Computed values

compound; space group; case; theory; remark; surface energy [J/m^2]
monoclinic La2PtSn2(010); C2/m; 9.3 Å film; rev-vdW-DF2; doubtful: it includes the strain energy of another functional's geometry; 1.2
tetragonal Ti3Fe2Pd(110); P4/mmm; 8.1 Å film; DFT-PBEsol; -; 2.3
triclinic CuClI(100); P-1; 12.1 Å film; r2SCAN+D4+SOC; doubtful: it includes the strain energy of another functional's geometry; 0.3
tetragonal K2LaReN4(100); I-4; 6.1 Å film; r2SCAN+SOC; doubtful: it includes the strain energy of another functional's geometry; 0.2
rhombohedral ZrTa2WC4(11-20); R3m; 6.3 Å film; HSE03; doubtful: it includes the strain energy of another functional's geometry; 3.2
BaIrRh2In4; R-3m; (10-10) surface, 6.5 Å film; DFT-PBEsol; -; 1.3
RbSb; P212121; (001) surface, 12.7 Å film; TM; doubtful: it includes the strain energy of another functional's geometry; 0.2
tetragonal ScZr2Zn5(100); I4/mmm; 8.9 Å film; DFT-r2SCAN; -; 1.6
tetragonal Y2PdGe2(100); P4/mbm; 10.1 Å film; DFT-HSE06; doubtful: it includes the strain energy of another functional's geometry; 1.3
monoclinic ZrTiSb2(100); P2_1; 11.0 Å film; DFT-HSE06; doubtful: it includes the strain energy of another functional's geometry; 1.2
monoclinic CoPS (cobalt phosphosulfide); P2_1/c; (010) surface, 10.7 Å film; r2SCAN+rVV10; -; 1.8
orthorhombic Ir5Pt(010); Cmmm; 11.6 Å film; rev-vdW-DF2; doubtful: it includes the strain energy of another functional's geometry; 3.6
ReB2-type ruthenium diboride(10-10); -; 10.0 Å film; SevenNet-l3i5 (machine-learned potential); -; 1.9
monoclinic Ir3Cu4Al3(100); P2/m; 5.6 Å film; PET-OMat-S (machine-learned potential); -; 1.8
anti-ThCr2Si2-type Gd2BiO2(100); -; 3.9 Å film; DFT-r2SCAN; -; 0.9
orthorhombic BaZnSn2(001); Cmcm; 4.7 Å film; DFT-r2SCAN; -; 0.6
tetragonal Ti3Se(100); I-4; 10.1 Å film; DFT-PBEsol; -; 1.9
BaCa2Mg; P4mm; (110) surface, 5.8 Å film; DFT-PBEsol; -; 0.5
trigonal YbAl2Si2(11-20); P-3m1; 4.1 Å film; PET-OMat-S (machine-learned potential); -; 1.0
WCoNi2; I4/mmm; (100) surface, 3.5 Å film; PET-OMat-S (machine-learned potential); -; 2.7
monoclinic Au5Sn2Sb2(010); C2/m; 4.4 Å film; DFT-r2SCAN; doubtful: the cells may differ in a second way, such as a distortion that only some of them made, so their differences needn't come from the stated change; 0.3
Sr4HgPb2; R-3m; (11-20) surface, 8.5 Å film; DFT-HSE06; doubtful: it includes the strain energy of another functional's geometry; 0.6
cubic V2Al3(001); P4_132; 10.0 Å film; DFT-PBEsol; -; 1.8
RbGaP; C2/m; (010) surface, 5.9 Å film; DFT-HSE06; -; 0.4